Computed values

With PBEsol, we obtain for CaPd2Sn (R-3m, no. 166) a direction-averaged resistivity scaling figure of merit (ρ0λ) of 10.44 10⁻¹⁶ Ω m², a ρλ figure of merit for basal-plane transport of 8.990 10⁻¹⁶ Ω m², a product of resistivity and electron mean free path along the c direction of 15.44 10⁻¹⁶ Ω m², a Poisson's ratio (Hill) of 0.247, an aggregate compressional wave velocity VP of 3.469 km s⁻¹ and a transverse wave speed cT in a polycrystalline solid of 2.011 km s⁻¹. With PBEsol, we obtain for MoCu2 (Fd-3m, no. 227) (remark: doubtful: two programs disagree under PBEsol) a direction-averaged resistivity scaling figure of merit (ρ0λ) of 9.137 10⁻¹⁶ Ω m². Calculations on HfTiSi (P4/nmm, no. 129) with PBEsol yield a direction-averaged resistivity scaling figure of merit (ρ0λ) of 11.88 10⁻¹⁶ Ω m², a ρλ figure of merit for basal-plane transport of 10.11 10⁻¹⁶ Ω m², a product of resistivity and electron mean free path along the c direction of 18.26 10⁻¹⁶ Ω m², a ΔE relative to P-62m of 22.39 meV atom⁻¹ and a Poisson's ratio (Hill) of 0.297. With PBEsol, we obtain for BaPdInGa (R3m) a direction-averaged resistivity scaling figure of merit (ρ0λ) of 15.19 10⁻¹⁶ Ω m², a ρλ figure of merit for basal-plane transport of 13.75 10⁻¹⁶ Ω m², a product of resistivity and electron mean free path along the c direction of 19.22 10⁻¹⁶ Ω m², a Poisson's ratio (Hill) of 0.322, an aggregate compressional wave velocity VP of 3.447 km s⁻¹ and a transverse wave speed cT in a polycrystalline solid of 1.768 km s⁻¹. Calculations on Pd2Si (P4/nmm, no. 129) with PBEsol yield a direction-averaged resistivity scaling figure of merit (ρ0λ) of 29.68 10⁻¹⁶ Ω m², a ρλ figure of merit for basal-plane transport of 27.09 10⁻¹⁶ Ω m², a product of resistivity and electron mean free path along the c direction of 36.71 10⁻¹⁶ Ω m², a ΔE relative to P-62m of 74.59 meV atom⁻¹, a Poisson's ratio (Hill) of 0.358 and an aggregate compressional wave velocity VP of 5.379 km s⁻¹. Calculations on AgPdGa (P-6m2, no. 187) with PBEsol yield a direction-averaged resistivity scaling figure of merit (ρ0λ) of 9.390 10⁻¹⁶ Ω m², a ρλ figure of merit for basal-plane transport of 8.461 10⁻¹⁶ Ω m², a product of resistivity and electron mean free path along the c direction of 12.04 10⁻¹⁶ Ω m², a Poisson's ratio (Hill) of 0.359, an aggregate compressional wave velocity VP of 4.352 km s⁻¹ and a transverse wave speed cT in a polycrystalline solid of 2.040 km s⁻¹. Calculations on TiIrCu2 (P4/mmm, no. 123) with PBEsol yield a direction-averaged resistivity scaling figure of merit (ρ0λ) of 10.61 10⁻¹⁶ Ω m², a ρλ figure of merit for basal-plane transport of 8.292 10⁻¹⁶ Ω m², a product of resistivity and electron mean free path along the c direction of 24.05 10⁻¹⁶ Ω m², a Poisson's ratio (Hill) of 0.345, an aggregate compressional wave velocity VP of 5.098 km s⁻¹ and a transverse wave speed cT in a polycrystalline solid of 2.480 km s⁻¹. With PBEsol, we obtain for TiNbIn2 (P4/mmm, no. 123) a direction-averaged resistivity scaling figure of merit (ρ0λ) of 13.97 10⁻¹⁶ Ω m², a ρλ figure of merit for basal-plane transport of 13.57 10⁻¹⁶ Ω m², a product of resistivity and electron mean free path along the c direction of 14.86 10⁻¹⁶ Ω m² and a Poisson's ratio (Hill) of 0.302. Calculations on Zr2MoPd (P4/mmm) with PBEsol yield a direction-averaged resistivity scaling figure of merit (ρ0λ) of 13.01 10⁻¹⁶ Ω m², a ρλ figure of merit for basal-plane transport of 12.15 10⁻¹⁶ Ω m², a product of resistivity and electron mean free path along the c direction of 15.15 10⁻¹⁶ Ω m², a Poisson's ratio (Hill) of 0.355, an aggregate compressional wave velocity VP of 5.038 km s⁻¹ and a transverse wave speed cT in a polycrystalline solid of 2.386 km s⁻¹. Calculations on LaLuPS (R3m, no. 160) with PBEsol yield a direction-averaged resistivity scaling figure of merit (ρ0λ) of 16.88 10⁻¹⁶ Ω m², a ρλ figure of merit for basal-plane transport of 17.54 10⁻¹⁶ Ω m², a product of resistivity and electron mean free path along the c direction of 15.71 10⁻¹⁶ Ω m², a Poisson's ratio (Hill) of 0.250, an aggregate compressional wave velocity VP of 4.843 km s⁻¹ and a transverse wave speed cT in a polycrystalline solid of 2.795 km s⁻¹. Calculations on HfTiWPd (P4mm, no. 99) with PBEsol yield a direction-averaged resistivity scaling figure of merit (ρ0λ) of 11.07 10⁻¹⁶ Ω m², a ρλ figure of merit for basal-plane transport of 9.312 10⁻¹⁶ Ω m², a product of resistivity and electron mean free path along the c direction of 17.81 10⁻¹⁶ Ω m², a Poisson's ratio (Hill) of 0.338, an aggregate compressional wave velocity VP of 4.554 km s⁻¹ and a transverse wave speed cT in a polycrystalline solid of 2.253 km s⁻¹. With PBEsol, we obtain for Rh2PtAl (P4/mmm, no. 123) a direction-averaged resistivity scaling figure of merit (ρ0λ) of 7.366 10⁻¹⁶ Ω m², a ρλ figure of merit for basal-plane transport of 7.372 10⁻¹⁶ Ω m², a product of resistivity and electron mean free path along the c direction of 7.355 10⁻¹⁶ Ω m², a Poisson's ratio (Hill) of 0.314, an aggregate compressional wave velocity VP of 5.503 km s⁻¹ and a transverse wave speed cT in a polycrystalline solid of 2.865 km s⁻¹.